First-principles data

Crystal & Case & Theory & Remark & Quadrupole coupling C_Q of ⁷¹Ga [MHz] \\
\hline
non-crystalline In–Ga–Zn oxide with [In]:[Ga]:[Zn] = 2:3:1 & Ga atom (bonded to 4 O at 1.83 to 1.88 Å) (the 3rd highest in coupling of 5 such), non-defective cell, melt-quench realization 3 & r2SCAN with semicore states & such values missed their lab check; a learned potential made the glass & 15.6 \\
non-crystalline In–Ga–Zn oxide with [In]:[Ga]:[Zn] = 1:4:1 & Ga atom (bonded to 4 O at 1.85 to 1.89 Å), non-defective cell, melt-quench realization 3 & r2SCAN with semicore states & such values missed their lab check; a learned potential made the glass & 18.6 \\